According to DFT-HSE06, the (110) surface plane of Zr3CAs [Cmcm] (film 6.6 angstroms in thickness) has a calculated VBM–CBM gap of 0.00 eV.
According to HISS, Mg6AuBi2 [P-62m] has a calculated VBM–CBM gap of 0.00 eV.
According to DFT-r2SCAN, V2Au [Fmmm] has a calculated VBM–CBM gap of 0.00 eV.
At the DFT (LDA) level, the (001) surface of FeSbTe [P21/c] (11.7 Å film) (remark: doubtful: the cells may differ in a second way, such as a distortion that only some of them made, so their differences needn't come from the stated change) shows a calculated VBM–CBM gap of 0.00 eV.
At the DFT-r2SCAN level, WAl [P4/nmm] shows a calculated VBM–CBM gap of 0.00 eV.
At the SCAN level, TlCl [Fm-3m] shows a calculated VBM–CBM gap of 2.80 eV. In the lab, TlCl (CsCl structure, Pm-3m) shows a band gap of 3.25 eV (4.2 K, indirect, X6+ to R6-).
According to DFT-HSE06, MgYGe [I4/mmm] has a calculated VBM–CBM gap of 0.00 eV.
At the DFT-PBEsol level, the (11-20) surface of CsPbTlCl6 [P312] (7.2 Å film) shows a calculated VBM–CBM gap of 2.39 eV.
According to DFT-r2SCAN, the (110) surface plane of Nb4RhPt3 [P4/mmm] (film 9.9 angstroms in thickness) has a calculated VBM–CBM gap of 0.00 eV.
According to DFT-PBEsol, the (100) surface plane of Ta2Co2Al [P4/mbm] (film 6.8 angstroms in thickness) has a calculated VBM–CBM gap of 0.00 eV.
At the DFT-r2SCAN level, the (100) surface of Au3Ag5 [I-4m2] (8.1 Å film) shows a calculated VBM–CBM gap of 0.00 eV.
According to DFT-r2SCAN, the (11-20) surface plane of WC-type TaN (film 4.4 angstroms in thickness) has a calculated VBM–CBM gap of 0.00 eV. Experiment gives bulk TaN (ε, hexagonal B35) a band gap of 0 eV (a metal, no gap).
At the DFT-HSE06 level, the (010) surface of Zr3Ti2TaN6 [C2/m] (4.7 Å film) shows a calculated VBM–CBM gap of 0.00 eV.
At the r2SCAN+rVV10 level, the (100) surface plane of Rh3Sn [I4/mmm] (film 7.9 angstroms in thickness) shows a calculated VBM–CBM gap of 0.00 eV.
At the HLE17 level, the (11-20) surface of Al2B2P3Sb [R3m] (9.1 Å film) shows a calculated VBM–CBM gap of 1.02 eV.
According to HSEsol, SrNiSi [P213] has a calculated VBM–CBM gap of 0.00 eV.
At the DFT-HSE06 level, Ta2Ti3NbW8Cr2 [Pm] shows a calculated VBM–CBM gap of 0.00 eV.
At the r2SCAN+D3(BJ) level, a sheet of PtSSe [Pm] (1 monolayer) shows a calculated VBM–CBM gap of 1.66 eV.
According to HLE17, a (100) film of BaCuSF (≈8 Å thick, F → Cl substitution at the outermost F sites) has a calculated VBM–CBM gap of 2.53 eV.
According to DFT-HSE06, MgAgSn [F-43m] has a calculated VBM–CBM gap of 0.00 eV.
According to DFT-r2SCAN, W2NiCuAl4 [Pmmm] has a calculated VBM–CBM gap of 0.00 eV.
According to HSE12s, the (11-20) surface of Ta2VO6 [P-31m] (10.3 Å film) has a calculated VBM–CBM gap of 1.83 eV.
At the DFT (LDA) level, a (11-20) film of SrAgCu (slab thickness of about 11 Å) shows a calculated VBM–CBM gap of 0.00 eV.
According to HISS, the (100) surface plane of YCu4Zn2 [I4/mmm] (film 15.9 angstroms in thickness) has a calculated VBM–CBM gap of 0.00 eV.